Calculated properties

InTe in P63/mmc | PBEsol+D3 | shear modulus (VRH average): 15.73 GPa | E_Hill: 40.20 GPa | elastic stiffness c11: 56.85 GPa | elastic stiffness c12: 20.38 GPa | elastic stiffness c13: 16.99 GPa